According to r2SCAN+rVV10 and r2SCAN, SnZrS₃ (Pnma, no. 62) has an electron Frohlich coupling of 1.91, an electron polaron binding of 56 meV, an electron polaron mass of 1.8 m_e, a hole Frohlich coupling of 1.36, a hole polaron binding of 41 meV and a hole polaron mass of 0.87 m_e.
At the r2SCAN + SOC level, electrons in Ta2O5 (Pmma) shows a Seebeck coefficient at 600 K (doping 1e+18 per cm³) of -574 μV/K, a Seebeck coefficient at 600 K (doping 1e+19 per cm³) of -378 μV/K, a Seebeck coefficient at 600 K (doping 1e+20 per cm³) of -194 μV/K and a Seebeck coefficient at 600 K (doping 1e+21 per cm³) of -84 μV/K.
At the r²SCAN level, Sc₂Ba₃O₅F₂ (I4/mmm, no. 139) shows a rms displacement at 298 K (Ba, c) of 0.084 Å, a rms displacement at 298 K (Ba, perpendicular to c) of 0.087 Å, a rms displacement at 298 K (Sc, c) of 0.075 Å, a rms displacement at 298 K (Sc, perpendicular to c) of 0.065 Å, a rms displacement at 298 K (O, c) of 0.111 Å and a rms displacement at 298 K (O, perpendicular to c) of 0.088 Å.
At the r2SCAN+rVV10 level, ZnCd₂MgTe₄ (I4̄, no. 82) (300 K) shows a lattice thermal conductivity (a) of 4.8 W/(m K), a lattice thermal conductivity (b) of 4.8 W/(m K) and a lattice thermal conductivity (c) of 4.4 W/(m K).